DFT results

LDA predicts that Zr$_{3}$Sc$_{3}$Ru$_{2}$Au$_{4}$ (space group I4/mmm) has a DOS near E$_{F}$ (about ±0.4 eV) of 0.783 states/eV per atom. PBEsol gives TaTi$_{2}$C$_{3}$ (space group P4/nmm) a DOS near E$_{F}$ (about ±0.4 eV) of 0.247 states/eV per atom. r2SCAN+D3(BJ) predicts that Ti$_{2}$WMoS$_{2}$Se$_{6}$ (space group Pmm2) ((010)-plane biaxial strain: -1%) has a DOS near E$_{F}$ (about ±0.4 eV) of 0.477 states/eV per atom, a strain energy of 2.640 meV atom⁻¹ and an average in-plane stress (σ$_{xx}$ + σ$_{yy}$)/2 (tensile > 0) of -2.136 GPa. PBEsol predicts that Ag2Sb2O7 (space group C2/m) has a DOS near E$_{F}$ (about ±0.4 eV) of 0.311 states/eV per atom. optB88-vdW gives NbRu$_{2}$In (space group Fm$\bar{3}$m) a DOS near E$_{F}$ (about ±0.4 eV) of 0.238 states/eV per atom. r2SCAN+SOC gives VZn$_{2}$Al (space group C2/m) a DOS near E$_{F}$ (about ±0.4 eV) of 0.336 states/eV per atom. r2SCAN gives Hf$_{4}$Ti$_{4}$BiAsSb$_{2}$ (space group Amm2) a DOS near E$_{F}$ (about ±0.4 eV) of 0.612 states/eV per atom and a maximum zone-centre phonon frequency ω$_{max}$ of the modelled cell of 316.6 cm⁻¹. rVV10 gives VMnSe$_{2}$ (space group P$\bar{4}$m2) a DOS near E$_{F}$ (about ±0.4 eV) of 0.469 states/eV per atom and a largest atomic spin magnetic moment of 2.062 Bohr magnetons. HSE06 predicts that yttrium dialuminide (space group P6$_{3}$/mmc) (remark: doubtful: the average over energy may be far from the value at the Fermi level itself, and can even change the other way) has a DOS near E$_{F}$ (about ±0.4 eV) of 0.469 states/eV per atom. PBEsol predicts that Ti10CdIn (space group C2/m) (-3% uniaxial strain along [100], other dimensions held) has a DOS near E$_{F}$ (about ±0.4 eV) of 1.297 states/eV per atom, a strain energy of 6.984 meV atom⁻¹ and a σ$_{uniaxial}$ (tensile > 0) of -4.350 GPa. PBEsol gives Co$_{2}$Ni$_{3}$Ru$_{3}$ (space group Immm) a DOS near E$_{F}$ (about ±0.4 eV) of 1.403 states/eV per atom, a spin polarization P close to the Fermi level of -6.52 %, a G$_{H}$ of 129.7 GPa, an E$_{Hill}$ of 335.1 GPa, a maximum zone-centre phonon frequency ω$_{max}$ of the modelled cell of 256.2 cm⁻¹ and a largest atomic spin magnetic moment of 1.154 Bohr magnetons. OFR2 predicts that Nb$_{6}$RuIr (space group Pm$\bar{3}$) has a DOS near E$_{F}$ (about ±0.4 eV) of 0.690 states/eV per atom and a formation energy referenced to the Pm$\bar{3}$n phases of Nb$_{3}$Ir and Nb$_{3}$Ru of -5.870 meV atom⁻¹.